First-principles data

When a (100)-oriented surface of BF₅Ni (space group #15) (F-terminated, with NiBF₃ beneath, from the bulk band edges) is calculated with HSE06 hybrid DFT, the electron affinity χ is 3.4 eV.

We ran r²SCAN+rVV10 on a (100)-oriented surface of AlAuSe₂ (space group #84) (terminated by half a layer of Au, with Se beneath, from the bulk band edges) and found that its electron affinity χ is 3.1 eV.